| crystal | symmetry | system | method | surface energy [J/m²] |
|---|---|---|---|---|
| triclinic C₁₂H₁₂Dy₂N₂O₁₆ (10-1) surface | P-1 | terminated by H (out of HO), with H (out of DyH), half a layer of O, H, O, half a layer of O, Dy (out of DyH), 2 C, O (out of HO) and H beneath | r2SCAN+rVV10 | 0.67 |
| orthorhombic Bi₂W₂O₉ (310) surface | Pbcn | terminated by O (out of 3 O), with O, W, Bi, O, 2 O, 2 O (out of 3 O) and O beneath | r2SCAN | 0.66 |
| Ta2NbC3 | Immm | (001) surface, ending in half a plane of NbC over TaC | r2SCAN | 2.44 |
| orthorhombic Ba₂SnSbSe₅ (100) surface | Cmc2₁ | Ba₂SnSbSe₅-terminated, with Ba₂SnSbSe₅ beneath | r2SCAN+rVV10 | 0.53 |
| monoclinic AgCuTiTe₃ (40-1) surface | C2/m | AgTe-terminated, with Te beneath | r2SCAN+rVV10 | 0.38 |
| La2NiBi | Pnma | (101) surface, ending in Bi over La | r2SCAN+rVV10 | 0.93 |
| EuGe2-type CaSi₂ (01-11) surface | P-3m1 | Si-terminated, with Ca beneath | r2SCAN | 0.69 |
| Sc3SiS2 | Immm | (001) surface, ending in ScS over ScSi | r2SCAN | 1.13 |